| compound | theory | specific resistance [fΩ m²] |
|---|---|---|
| Cu Σ17(410) grain boundary | LDA (SIESTA, unrelaxed, basis: double-ζ polarised, grid ry: 400, mesh ang: 28, transmission mesh ang: 130) | 0.127 |